With rev-vdW-DF2, we obtain for the (010) surface of Zr₂ZnSi (zirconium zinc silicide) in No. 38 (thickness t = 9.5 Å) a vacuum work function of 3.99 eV. With SevenNet-0 (machine-learned potential), we obtain for the (010) surface of NbW in Cmmm (6.8 Å film) a specific surface energy of 3.12 J m-2. Calculations on the neutral point defect V_Ag in SrAgGe₃ (strontium silver germanide) in No. 107 (25 atoms per supercell, pure elements as reference) with optPBE-vdW (remark: doubtful: it includes the strain energy of another functional's geometry) yield an energy of formation of 0.11 eV. Calculations on the (112̄0) NiTeS₂ surface in No. 166 (thickness t = 6.8 Å) with HSE yield a DOS near E_F (about ±0.2 eV) of 0.428 states/eV per atom. Calculations on ordered Ge₀.₅Si₀.₅O₂ in No. 9 with r²SCAN (remark: doubtful) yield an orientationally averaged effective hole mass (harmonic average) of 7.096 m₀. Calculations on the (100) surface of Sr2SnSb2 in P4/mbm (16.4 Å film) with HSE (remark: doubtful: it includes the strain energy of another functional's geometry) yield a specific surface energy of 0.32 J m-2. Calculations on CrRh₅ intermetallic in No. 189 with HSE yield a calculated band-gap energy of 0.00 eV. With r2SCAN+SOC, we obtain for LaPdGa in P-62m a DOS near E_F (about ±0.4 eV) of 0.585 states/eV per atom. Calculations on the (110) surface of CaPtAs (calcium platinum arsenide) in No. 26 (thickness t = 11.7 Å) with LDA yield an ionisation energy of 3.98 eV. With GGA-PBEsol, we obtain for the (100) surface of La3PtTe2 in I4/mmm (8.9 Å film) a vacuum work function of 3.08 eV. With r²SCAN, we obtain for the (100) surface of IrCoNi2Al4 in I4mm (4.0 Å film) a DOS near E_F (about ±0.2 eV) of 0.696 states/eV per atom. With HSE, we obtain for an ultrathin sheet of chromium selenide bromide (CrSeBr) in No. 59 (2 monolayers) a highest spin magnetic moment among all atomic sites of 3.143 μB. Calculations on the neutral point defect Si_Mo (next to 9 Ge and 1 Si) in WMo₃Ge₅Si₃ in No. 99 (48 atoms per supercell) with r²SCAN yield a mean outward displacement of first-shell atoms from the defect site of 0.052 Å and a max. displacement of host atoms of 0.104 Å. Calculations on a (110) film of Y5Te (about 13 Å thick, with La for the outermost Y) with vdW-DF-cx yield a vacuum work function of 2.21 eV. With GGA-PBEsol, we obtain for the (010) surface of MgCdHgS₃ (magnesium cadmium mercury sulfide) in No. 44 (thickness t = 4.1 Å) a specific surface energy of 0.36 J m-2. Calculations on the point defect Na_Cr in C15 TiCr₂ (1 out of 16) with HSE yield a DOS near E_F (about ±0.4 eV) of 0.607 states/eV per atom. With GGA-PBEsol, we obtain for SrVSbO₆ in No. 8 (remark: doubtful: two programs disagree under PBEsol) a m_e* of 3.76 m₀. With LDA, we obtain for Ca₅Mg intermetallic in No. 189 a DOS near E_F (about ±0.4 eV) of 1.255 states/eV per atom. With vdW-DF3-opt2, we obtain for the (110) surface of ZrPd₂In intermetallic in No. 123 (thickness t = 7.2 Å) a vacuum work function of 4.42 eV. Calculations on C substituting for O in Zr2O in P-3m1 (1 in 9) with HSE yield an energy of substitution of 3.08 eV. Calculations on a thin film exposing the (001) face of Sc₂NiAl₄Si₂ (scandium nickel aluminum silicide) (approximately 9 Å thick, indexed in the ordered unit cell, with Hf on the outermost Sc sites) with LDA yield a DOS near E_F (about ±0.2 eV) of 0.478 states/eV per atom. Calculations on the (100) surface of Mg₄LaIr₂ intermetallic in No. 136 (thickness t = 4.2 Å) with BEEF-vdW yield a vacuum work function of 3.65 eV. Calculations on Y₄Co₂InGa₃ intermetallic in No. 8 with PET-OMat-S (machine-learned potential) yield a bulk elastic modulus of 69 GPa. With r2SCAN+D3(BJ), we obtain for a neutral S vacancy (site 7 of 8) in NbWS4 in R3m (36-atom cell) a mean outward displacement of first-shell atoms from the defect site of -0.001 Å and a max. displacement of host atoms of 0.049 Å. With rev-vdW-DF2, we obtain for Ta₃W₂Mo₂ intermetallic in No. 2 a DOS near E_F (about ±0.2 eV) of 0.586 states/eV per atom. With rev-vdW-DF2, we obtain for the (101) surface of WSi (tungsten silicide) in No. 129 (thickness t = 11.0 Å) a DOS near E_F (about ±0.2 eV) of 0.353 states/eV per atom. With GGA-PBEsol, we obtain for the (110) surface of MoRu₃Al₂ intermetallic in No. 123 (thickness t = 8.4 Å) (remark: doubtful: this method may have relaxed the cell to another structure than the given one) a DOS near E_F (about ±0.2 eV) of 0.925 states/eV per atom. With rVV10, we obtain for the neutral point defect Snᵢ in SnMoTe₄ (tin molybdenum telluride) in No. 187 (24 atoms per supercell) a DOS near E_F (about ±0.4 eV) of 0.426 states/eV per atom. Calculations on a neutral S-on-Tl antisite in Cu4TlS3 in P4/mmm (32-atom cell) with GGA-PBEsol yield a DOS near E_F (about ±0.4 eV) of 0.504 states/eV per atom. Calculations on Sc15Mo3N16F2 in P-1 (close pair) with HSE (remark: doubtful: it includes the strain energy of another functional's geometry) yield a binding energy E_b of the defect pair (negative for attraction) of 0.925 eV. With GGA-PBEsol, we obtain for the (100) ordered Si₀.₅Ge₀.₅ surface in No. 5 (12.3 Å thick hydrogen-passivated film) an ionisation energy of 4.77 eV. With r²SCAN, we obtain for the (101) surface of Hf₄IrAs (hafnium iridium arsenide) in No. 124 (thickness t = 6.3 Å) a specific surface energy of 1.86 J m-2.